First-principles data

Q: What does RPBE//rev-vdW-DF2 give for adsorbed Br atom on Si-terminated t-MoSi₂(112) (remark: the same calculation in rev-vdW-DF2 missed its lab check on binding energies)?
A: The harmonic ΔG_ads at 200 °C, 10 Pa is -1.92 eV, the harmonic ΔG_ads at 300 °C, 10 Pa is -1.72 eV and the harmonic ΔG_ads at 400 °C, 10 Pa is -1.52 eV.

Q: What does HSE06 give for Cl on O's site next to a vacancy of O in α-Al2O3 [R-3c] (charge 0, spin 1/2, about C1 symmetry, nucleus: Cl with 4 Al at 2.17 to 2.33 Å, part of the defect, 2.27 Å from the atom with the most spin) (remark: the isotropic part lacks core polarization; in a test radical the isotropic part was over 25% off the all-electron value)?
A: The a_iso(³⁵Cl) is 16.1 MHz and the anisotropic ³⁵Cl hyperfine parameter b (A∥ = a + 2b) is 0.96 MHz.